Simulation summary

MoCoAl<sub>10</sub> intermetallic (R-3), -1% uniaxial strain along [1-100] | MACE-MPA-0 (machine-learned potential) | energy relative to the unstrained cell: 0.603 meV/atom | uniaxial stress, positive in tension: -1.323 GPa
Al2AsSb (P3m1) | DFT (PBE) (remark: doubtful: the gap is so narrow that the bands may be inverted) | electron effective mass: 0.09 m_e
aluminum tin oxide (Al<sub>2</sub>Sn<sub>2</sub>O<sub>7</sub>) (C2/m) | DFT (r2SCAN) | density: 4.757 g/cm³ | mean distance to the nearest neighbour: 1.809 Å | lattice constant b: 8.016 Å | lattice constant c: 5.358 Å | β of the conventional cell: 112.5 ° | mean distance from the Sn site to its 7 nearest neighbours: 2.349 Å
ordered Mo<sub>0.5</sub>W<sub>0.5</sub>S<sub>2</sub>, 2D form | DFT (PBE) | electron affinity: 4.1 eV